Simulation summary

[r2SCAN meta-GGA] BaSrLaTaO6 [Cm], +3% uniaxial strain along [001], other dimensions held: strain-induced change in total energy = 9.574 meV atom⁻¹, uniaxial stress (+ tensile, − compressive) = 6.619 GPa
[r2SCAN meta-GGA] Ti2CoAl3 [#194]: density of states within about 0.4 eV of the Fermi energy = 0.614 states/eV per atom, DOS spin polarization near EF = 5.51 %, highest spin moment of any atom = 0.783 μB